Simulation summary

Q: What does HSE06 on r2SCAN geometries give for a Ga atom (neighbours O at 1.87, 1.90, 1.90, 1.94 and 1.98 Å; nearest metal Ga at 2.69 Å; 4.98 Å from the defect) at an O vacancy holding one H (charge 0; as H on metal; the missing O was bonded to 1 In, 1 Ga and 1 Zn; nearest metals Ga at 1.9 Å, Zn at 2.3 Å, In at 2.3 Å, Zn at 2.7 Å and In at 3.2 Å) in low-density a-InGaZnO4 (ρ = 5.24 g/cm³) (remark: a learned potential made the glass; it may ionize in a larger cell; this form is never the stable one in HSE06)?
A: The net s spin on the atom (in its PAW sphere) is 0.004 electrons, the net p spin on the atom (in its PAW sphere) is 0.004 electrons and the net d spin on the atom (in its PAW sphere) is 0.001 electrons.